{"compound": "AlHfO6Sr2", "space_group": "Fm-3m, No. 225", "system": "neutral vacancy on the Hf sublattice (V_{Hf}), 40-atom supercell", "method": "r2SCAN+D3(BJ)+SOC", "density of states within about 0.4 eV of the Fermi level [states/eV per atom]": 0.802}
{"compound": "rhombohedral germanium telluride", "system": "substitutional Be on the Ge site (Be_{Ge}), site fraction 1/16", "method": "HSE06", "computed widest gap near the Fermi level [eV]": 0.818, "computed gap between filled and empty levels [eV]": 0.818, "measured": "undoped GeTe (R3m): optical gap = 0.8 eV (crystalline, approximate absorption edge, probably Burstein-shifted above the true gap)"}
{"compound": "(110)-oriented double perovskite Ba2O6OsY surface", "system": "8.8 Å thick film", "method": "r2SCAN", "remark": "not the ground state", "net moment [μB/atom]": 0.25}
{"compound": "Pd2W", "space_group": "Immm, No. 71", "system": "neutral vacancy on the W sublattice (V_{W}), 27-atom supercell", "method": "PBEsol+DMFT", "largest lasting moment of a d shell in the paramagnet [μB]": 0.021, "largest instantaneous moment of a d shell [μB]": 0.817}
{"compound": "Ag2BaF8Zn", "space_group": "P-1, No. 2", "method": "r2SCAN+rVV10", "density of states within about 0.4 eV of the Fermi level [states/eV per atom]": 0.404}
{"compound": "InScYZn", "space_group": "F-43m, No. 216", "system": "neutral antisite Y on the Zn sublattice (Y_{Zn}), 32-atom simulation cell, with respect to the elemental phases", "method": "SG4", "remark": "doubtful: it includes the strain energy of another functional's geometry", "defect formation energy [eV]": 1.01}
{"compound": "(100)-oriented AuCuPtTi surface", "space_group": "I-4m2, No. 119", "system": "11.7 Å thick film", "method": "EAM (force field)", "surface energy [J/m2]": 1.59}
{"compound": "SrNbIr", "space_group": "P4/nmm", "system": "(100) surface, 11.3 Å film", "method": "HSE06", "remark": "doubtful: it includes the strain energy of another functional's geometry", "surface energy [J/m2]": 1.41}
{"compound": "(0001)-oriented bismuth sulfide surface", "space_group": "R-3c, No. 167", "system": "9.3 Å thick film", "method": "HSE06", "electron affinity [eV]": 3.39}
{"compound": "niobium ditelluride", "space_group": "P63/mmc, No. 194", "system": "2D form, 1L", "method": "rev-vdW-DF2", "density of states within about 0.2 eV of the Fermi level [states/eV per atom]": 0.782}
{"compound": "HfSeTe", "space_group": "C2/m, No. 12", "system": "neutral vacancy on the Te sublattice (V_{Te}), 36-atom simulation cell, with respect to the elemental phases", "method": "PET-OMat-S (machine-learned potential)", "remark": "doubtful: it includes the strain energy of another functional's geometry", "defect formation energy [eV]": 2.02}
{"compound": "(010)-oriented Ba6IrO2 surface", "space_group": "C2/m, No. 12", "system": "4.4 Å thick film", "method": "r2SCAN", "work function [eV]": 2.17}
{"compound": "mitrofanovite Pt3Te4", "space_group": "R-3m, No. 166", "system": "substitutional Ru on the Pt site (Ru_{Pt}) (next to 6 Te), site fraction 1/12", "method": "PBEsol", "substitution energy [eV]": 0.97}
{"compound": "TlIn3ZrTe4", "space_group": "P-1", "method": "PBEsol", "energy of formation [eV/atom]": -0.39}
{"compound": "Pt3In2", "space_group": "P63/mmc", "system": "Fe substituting for In (site 3 of 3), 1 in 16", "method": "PBEsol", "substitution energy [eV]": 1.69}
{"compound": "O4RhSb", "space_group": "I41md, No. 109", "method": "PBEsol", "density of states within about 0.4 eV of the Fermi level [states/eV per atom]": 0.241}
{"compound": "(010)-oriented AlGePt4Sc2 surface", "space_group": "Amm2, No. 38", "system": "7.0 Å thick film", "method": "PBEsol", "surface energy [J/m2]": 1.80}
{"compound": "As2GaIn3N2", "space_group": "Cm, No. 8", "system": "neutral vacancy on the In sublattice (V_{In}) (next to 1 N), 48-atom simulation cell, with respect to the elemental phases", "method": "r2SCAN", "defect formation energy [eV]": 2.69}
{"compound": "(11-20)-oriented Au3Sb2 surface", "space_group": "R-3m, No. 166", "system": "5.9 Å thick film", "method": "rev-vdW-DF2", "remark": "doubtful: it includes the strain energy of another functional's geometry", "surface energy [J/m2]": 0.79}
{"compound": "(11-20)-oriented Ga4PdRh2Y surface", "space_group": "R-3m, No. 166", "system": "6.3 Å thick film", "method": "HSE06", "remark": "doubtful: it includes the strain energy of another functional's geometry", "surface energy [J/m2]": 1.35}
{"compound": "Pb7GaSn", "space_group": "P312", "method": "PBEsol", "energy of formation [eV/atom]": 0.00}
{"compound": "FeNi5", "space_group": "Cmmm", "system": "(010) surface, 10.4 Å film", "method": "r2SCAN", "remark": "doubtful: it includes the strain energy of another functional's geometry", "surface energy [J/m2]": 2.47}
{"compound": "ordered LaGa0.5Al2.5", "space_group": "Amm2, No. 38", "system": "substitutional Si on the Ga site (Si_{Ga}), site fraction 1/4", "method": "r2SCAN+SOC", "remark": "doubtful", "substitution energy [eV]": 0.11}
{"compound": "As2Se3", "space_group": "C2/m", "method": "HSE06", "computed widest gap near the Fermi level [eV]": 1.085, "computed gap between filled and empty levels [eV]": 1.085, "measured": "As2Se3 (amorphous): optical gap = 1.76 eV (Tauc plot)"}